At the SevenNet-0 (machine-learned potential) level, N-site P in trigonal scandium zirconium nitride (ScZrN) (P3m1) (1 of 9 replaced) shows a substitutional energy of 1.9 eV.

According to PBEsol, the (11-20) surface of PtPd2Ge4 (R-3m) (5.9 Å film) has a workfunction of 4.7 eV.

According to LDA, orthorhombic intermetallic Y2IrNiAl (Imm2) (remark: doubtful: it includes the strain energy of another functional's geometry) has a ΔEf of -0.7 eV atom⁻¹.

According to LDA, the (0 0 1) face of orthorhombic lithium calcium antimonide (LiCaSb) (Pnma) (12.3 Å slab) has an ionization potential (IP) of 2.9 eV.

According to PBEsol+SOC, P substituting for Mg in MgTe (F-43m) (1 in 16) has a net spin magnetization integrated over the cell of 0.993 Bohr magnetons, a highest spin moment of any atom of 0.266 Bohr magnetons and a maximum on-site orbital magnetic moment (absolute value) of 0.001 Bohr magnetons.

At the M06-HF level, monoclinic Ba4ZnCdAs2Sb2 (Cm) shows a strong optical absorption onset E_onset at 10 μm⁻¹ of 5.012 eV, a 589 nm reflectivity of 19.20 %, a refractive index n (λ = 589 nm) of 2.560, an imaginary refractive index (589 nm) of 0.000, a refractive index n (λ = 193 nm) of 3.923 and an imaginary refractive index (193 nm) of 1.606.

At the r²SCAN+SOC level, Bi-site Pb (9-fold site) in tetragonal barium bismuth oxide (Ba10Bi4O3) (I4/mmm) (1 of 8 replaced) shows an average DOS within approximately ±0.4 eV of the Fermi level of 0.437 states/eV per atom.

At the r2SCAN level, a Sn substitutional in hexagonal close-packed Ni (1 of 36 replaced) shows an average DOS within approximately ±0.4 eV of the Fermi level of 1.374 states/eV per atom, a spin polarization P close to the Fermi level of -74.78 % and a highest spin moment of any atom of 0.758 Bohr magnetons.

According to PBEsol, tetragonal CuAg2InTiSe4 (P-42m) has an average electron effective mass of 0.65 m₀.

According to HISS+SOC, the (1 0 0) monoclinic AuAsO3 surface (C2/m) (4.8 Å slab) has an ionization potential (IP) of 7.3 eV.

At the HSE06+D3 level, a sheet of Y2O2BrI (P4mm) (2 layers) (remark: doubtful) shows an ionization potential (IP) of 6.8 eV.

According to rSCAN, K substituting for Rb in RbSn2Br5 (Fmmm) (1 in 4) (remark: doubtful: it includes the strain energy of another functional's geometry) has a substitutional energy of 0.1 eV.

At the HSE06 level, Ta-site vanadium in orthorhombic TaO2F (Ima2) (1 of 8 replaced) (remark: doubtful: it includes the strain energy of another functional's geometry) shows a substitutional energy of 2.6 eV.

According to r²SCAN+SOC, the (1 0 1) face of tetragonal lanthanum antimonide (La2Sb) (P4/nmm) (8.2 Å slab) has a workfunction of 2.3 eV.

At the PBEsol level, Sn-site Pb (site 1 of 2) in rhombohedral sodium lithium tin bromide (NaLiSn2Br6) (R3) (1 of 6 replaced) shows a calculated largest gap near EF of 2.316 eV and a calculated gap between the highest occupied and lowest unoccupied levels of 2.316 eV.

According to EAM (force field), Ta3Pt (Pm-3n) has a Voigt–Reuss–Hill shear modulus of 51.15 GPa, a Young's modulus (Voigt–Reuss–Hill average) of 140.0 GPa, a C11 of 301.0 GPa, a C12 of 115.0 GPa, a C44 of 33.49 GPa and an isotropic Poisson ratio (VRH) of 0.368.

According to r2SCAN, Si-site Al (next to 1 C) in orthorhombic Si6CGe5 (C222) (1 of 12 replaced) has a calculated gap between the highest occupied and lowest unoccupied levels of 0.000 eV.

At the HSE06 level, a neutral missing Cu atom in orthorhombic intermetallic Rh3CuAl4 (Pmmm) (periodic cell with 32 atoms) shows an average DOS within approximately ±0.4 eV of the Fermi level of 0.292 states/eV per atom.

According to PBEsol, Na2LiCa6N3Te3 (C2/m) (remark: doubtful: it relaxed to a cell whose proportions differ from the given one's by over 8%) has a volume of 21 Å³ per atom.

According to LDA, WHfS4 (C2/m) (remark: doubtful: it includes the strain energy of another functional's geometry) has a ΔEf of -1.1 eV atom⁻¹.

At the TM level, a neutral Ga-on-Zr antisite (9-fold site) in Zr2Cu2Ga3 (P21/m) (28-atom cell, from the pure elements) (remark: doubtful: it includes the strain energy of another functional's geometry) shows a ΔEf of 3.0 eV.

At the rVV10 level, trigonal AlGeTe3 (P-31m) (remark: without LO-TO splitting) shows a highest phonon wavenumber at q = 0 (without LO–TO splitting) of 266 1/cm.

At the r²SCAN+D3(BJ) level, monoclinic TiSn2S2Te4 (C2/m) shows an average nearest-neighbor distance around Te (CN = 3) of 2.855 angstrom.

According to r2SCAN, the (010) surface of Cs2TlSb (P21/m) (7.1 Å film) has a specific surface energy of 0.2 J m-2.

According to r2SCAN, the (1 1 0) face of tetragonal hafnium zirconium carbide (Hf4ZrC5) (I4/mmm) (4.6 Å slab) has an average DOS within approximately ±0.2 eV of the Fermi level of 0.114 states/eV per atom.

According to r²SCAN+D4, neutral antisite Bi on the Sb sublattice in tetragonal In2SbBi (P-4m2) (vs. pure elements, 32 atoms/cell) has a ΔEf of 0.3 eV.

According to r2SCAN, monoclinic GaBPSb (Cm) has an average DOS within approximately ±0.4 eV of the Fermi level of 0.057 states/eV per atom.

At the HSE06 level, N-site Sb (site 2 of 2) in beta-Ge3N4 (P6_3/m) (1 of 16 replaced) (remark: doubtful: the k-points may have missed a band edge, or a crossing of bands) shows a calculated gap between the highest occupied and lowest unoccupied levels of 0.067 eV.

According to PBEsol, the (11-20) rhombohedral intermetallic Pd3Ni4 surface (R3m) (3.9 Å slab) has a workfunction of 4.7 eV.

According to PBEsol+D3(BJ), the (0 1 0) face of orthorhombic cesium potassium bromide (CsK2Br3) (Immm) (13.7 Å slab) has a calculated Eg^dir of 4.205 eV.

At the HSE06 level, the (001) surface of EuVO4 (I41/a) (11.3 Å film) shows an EA of 5.4 eV.

At the r²SCANh level, neutral antisite Ga on the Al sublattice (site 4 of 5) in trigonal GaAl5P2As4 (P3m1) (periodic cell with 48 atoms) shows a calculated largest gap near EF of 2.148 eV and a calculated gap between the highest occupied and lowest unoccupied levels of 2.148 eV.